First-principles data

Formula & Symmetry & Case & Theory & Remark & Result \\
\hline
zinc silicon nitride (ZnSiN₂) & R3̄m & - & PBEsol & - & total (electronic + ionic) dielectric constant 42 \\
hexagonal close-packed zinc metal & - & - & PBE & doubtful & electronic density of states near the Fermi level (within about 0.2 eV) 0.195 states/eV per atom; average band velocity magnitude at EF 13.83 10⁵ m/s \\
LuAu₂ & I4/mmm & - & PBEsol & - & Debye characteristic temperature from elastic data 216.4 K \\
ruthenia (RuO₂) & P4₂/mnm & +1% uniaxial strain along [001] & SevenNet-l3i5 (machine-learned potential) & - & strain energy per atom 0.927 meV per atom; σ_uniaxial (tensile > 0) 2.789 GPa \\